DFT results

MnMg<sub>3</sub>Se<sub>2</sub>Te<sub>2</sub> in #160 | DFT-HSE06 (remark: not the ground state) | V/N: 29.7 Å^3/atom